Simulation summary

* one CO2 molecule on free-standing monolayer h-BN with a ten-atom hole (two fused rings) whose 8 rim atoms each carry one H, the relaxed defect's two sides differ, and one is called the upper: RPBE-D3(0) on r²SCAN+rVV10 geometries (remark: r2SCAN+rVV10 missed its lab check on the few such cases measured; partly strain, at r2SCAN+rVV10's lattice constant) barrier to pass through the sheet from its physisorption well on the upper side 0.141 eV